First-principles data

Within HSE06, BaCa3Zn4Ge4 (space group C2/m) is found to have a DOS near E_F (about ±0.4 eV) of 0.140 states/eV per atom and an enthalpy of mixing ΔH_mix from the P63/mmc end members BaZnGe and CaZnGe of 14.59 meV atom⁻¹. Within HSE06, orthorhombic Zr3HfTi2Ge2Si (space group Amm2) is found to have a DOS near E_F (about ±0.4 eV) of 0.446 states/eV per atom and an enthalpy of mixing ΔH_mix from the P-62m end members Zr3Ti3Ge2Si and Zr3Hf3Ge2Si of 9.907 meV atom⁻¹. trigonal Rh2CuAl9 (space group P-3m1) was studied in HSE12s, where its DOS near E_F (about ±0.4 eV) equals 0.350 states/eV per atom. V2MoZn (space group Immm) was studied in r2SCAN, where its DOS near E_F (about ±0.4 eV) equals 0.856 states/eV per atom and its highest zone-center phonon frequency of the computed cell equals 289.5 cm^-1. Within BLYP, Ag4SiGeSe6 (space group Cm) (on the lattice of Ag4SiGeS6) is found to have a DOS near E_F (about ±0.4 eV) of 0.092 states/eV per atom. Within LDA, orthorhombic CrNb2CN2 (space group Immm) ((010)-plane biaxial strain: +3%) is found to have a DOS near E_F (about ±0.4 eV) of 0.498 states/eV per atom and a maximum site-projected spin moment of 2.220 μ_B. MnP-type rhodium monoarsenide was studied in HSE06, where its DOS near E_F (about ±0.4 eV) equals 0.323 states/eV per atom. Pd2Ag2Al (space group Fmmm) was studied in vdW-DF-cx, where its DOS near E_F (about ±0.4 eV) equals 0.273 states/eV per atom. orthorhombic Ti8PbGe3 (space group Imm2) (external pressure of 5 GPa) was studied in TM, where its DOS near E_F (about ±0.4 eV) equals 0.775 states/eV per atom. Within r2SCAN, orthorhombic TaPt (space group Pmma) is found to have a DOS near E_F (about ±0.4 eV) of 0.721 states/eV per atom and a highest zone-center phonon frequency of the computed cell of 193.2 cm^-1. Within r2SCAN, indium monoantimonide-IV (space group Cmcm) (uniaxially strained by +1.2% along [100]) is found to have a DOS near E_F (about ±0.4 eV) of 0.384 states/eV per atom, a strain energy E_s of 1.269 meV atom⁻¹ and a longitudinal stress in uniaxial tension (+) or compression (−) of 1.098 GPa. Within LAK, cubic Sr8IrRu3 (space group Pm-3m) is found to have a DOS near E_F (about ±0.4 eV) of 0.813 states/eV per atom. cubic MgMo2O4 (space group Fd-3m) was studied in r2SCAN, where its DOS near E_F (about ±0.4 eV) equals 0.474 states/eV per atom. Within PBEsol, monoclinic BaGeP2S8 (space group C2/m) is found to have a DOS near E_F (about ±0.4 eV) of 0.174 states/eV per atom. TiSn3S6Te2 (space group P3m1) was studied in LDA, where its DOS near E_F (about ±0.4 eV) equals 0.298 states/eV per atom. orthorhombic TaTi3Si8 (space group C222) was studied in r2SCAN, where its DOS near E_F (about ±0.4 eV) equals 0.267 states/eV per atom, its highest zone-center phonon frequency of the computed cell equals 436.1 cm^-1 and its enthalpy of mixing ΔH_mix from the Fddd end members TiSi2 and TaSi2 equals -15.71 meV atom⁻¹.